Computed values

At the HISS level, N_O in a-InGaZnO4 (at an O site originally bonded to Ga at 1.81 Å, Zn at 2.00 Å, In at 2.10 Å) (remark: a learned potential made the glass; not checked against measurements, and a related check on crystals missed; one site in one model) shows a reaction energy of filling the O vacancy (negative if favourable) (from ½N2, charge 0 when empty and -1 when filled, Fermi level at the conduction band minimum) of 0.17 eV and a reaction energy of filling the O vacancy (negative if favourable) (from ½N2, charge +2 when empty and -1 when filled, Fermi level at the conduction band minimum) of -0.34 eV.